Crystal, System, Theory, Remark, Result
CHOH* → CH* + OH* on Al/Co-terminated CoAl(110), -, r2SCAN+rVV10//rev-vdW-DF2, the same calculation in rev-vdW-DF2 missed its lab check; the slab's lower magnetic state isn't used, activation barrier relative to the adsorbed reactant 0.04 eV
decomposition of chemisorbed or physisorbed Hf(NH)I to surface-bound Hf(NH) and I on Hf/N-terminated HfN(100), -, rev-vdW-DF2, "this method missed its lab check; the program warned about an electronic state; close to its periodic image, so may depend on the cell's size", activation barrier relative to the adsorbed reactant 0.76 eV
reaction Ru(chd)(CO)* → Ru(CO)* + chd* on Ru(10-15), "chd: 1,3-cyclohexadiene", RPBE//rev-vdW-DF2, -, activation barrier relative to the adsorbed reactant 0.55 eV
the reaction C6H6* → cyclo[CCHCHCHCHCH]* + H* on Si-terminated C54-TiSi2(111), -, r2SCAN+rVV10//rev-vdW-DF2, the same calculation in rev-vdW-DF2 missed its lab check, activation barrier relative to the adsorbed reactant 1.08 eV; energy of the activated complex relative to the reactant in the gas phase 0.59 eV
reaction cyclo[C(CH2CH3)CH2CH2CHCH]* → EtCpH* + H* on Rh(211), EtCpH: 1-ethylcyclopentadiene, rev-vdW-DF2, this method missed its lab check, activation barrier relative to the adsorbed reactant 0.18 eV
SiClCH2CHCH2* → CH2CHCH2* + SiCl* on Co/Si-terminated CoSi(100), -, RPBE//rev-vdW-DF2, -, activation barrier relative to the adsorbed reactant 0.99 eV
decomposition of chemisorbed or physisorbed CCN to surface-bound C2 and N on Al/Ni-terminated NiAl(110), -, rev-vdW-DF2, this method missed its lab check, activation barrier relative to the adsorbed reactant 1.88 eV
dissociation of adsorbed CH3 into CH2* and H* on Si-terminated Mo3Si(110), -, rev-vdW-DF2, this method missed its lab check, activation barrier relative to the adsorbed reactant 0.87 eV
decomposition of chemisorbed or physisorbed CH3Br to surface-bound CH3 and Br on N/Ti-terminated TiN(100), -, r2SCAN+rVV10//rev-vdW-DF2, the same calculation in rev-vdW-DF2 missed its lab check, activation barrier relative to the adsorbed reactant 0.14 eV; energy of the activated complex relative to the reactant in the gas phase -0.44 eV
"MoSi2(10-11) surface reaction CH3F* → CH3* + F* (hexagonal crystal structure, Si-terminated slab)", -, r2SCAN+rVV10//rev-vdW-DF2, the same calculation in rev-vdW-DF2 missed its lab check, activation barrier relative to the adsorbed reactant 0.71 eV; energy of the activated complex relative to the reactant in the gas phase 0.45 eV
WOI2* dissociation to WI2* + O* at the (110) surface of tungsten, -, optB88-vdW//rev-vdW-DF2, the same calculation in rev-vdW-DF2 missed its lab check; further bonds break past the saddle, activation barrier relative to the adsorbed reactant 0.72 eV
surface reaction CoI(ads) → Co(ads) + I(ads) on Si-terminated CoSi2(111), -, RPBE//rev-vdW-DF2, -, activation barrier relative to the adsorbed reactant 0.39 eV